At the DFT-r2SCAN level, LaW2Si2C in P4/mmm shows a lattice constant a of 4.228 Å, a lattice constant c of 5.497 Å, a density of 9.715 g/cm³, a mean distance to the nearest neighbour of 2.335 Å and a mean distance from Si to its 5 nearest neighbours of 2.574 Å. According to DFT-r2SCAN, rhombohedral CrPbF6 in R-3m, #166 has a density of 6.058 g/cm³, a mean distance to the nearest neighbour of 1.931 Å, a lattice constant a of 7.167 Å, a lattice constant c of 6.898 Å and a mean distance from the Pb site to its 12 nearest neighbours of 2.725 Å. At the ωB97X level, hexagonal TlNaS2 in P-6m2, #187 shows a volume of 28 Å³/atom. According to DFT (LDA), tetragonal Rh2MoMg in P4/mmm, #123 has a density of states within about 0.2 eV of the Fermi level of 0.686 states/eV per atom.